## Nb3Ta4 [P6/mmm, #191], fixed Ta4V3 cell
PET-MAD-S 1.6 (machine-learned potential) results
single-crystal elastic constant C44: 70.27 GPa
ν_VRH: 0.331
longitudinal wave velocity of the polycrystalline aggregate: 4.899 km s⁻¹
transverse elastic wave velocity in the polycrystal: 2.465 km s⁻¹
Debye temperature derived from elastic moduli: 324.7 K